First-principles data

With PBEsol+DMFT, we obtain for TaMnCo2 (space group Fm-3m) a largest screened d-shell local moment in the paramagnetic phase of 3.534 μB and a max. d-shell μ_inst of 3.696 μB.
With PBEsol+DMFT, we obtain for Y2RhGa3 (space group P63/mmc) a largest screened d-shell local moment in the paramagnetic phase of 0.069 μB, a max. d-shell μ_inst of 1.220 μB and a quasiparticle mass enhancement of 1.032.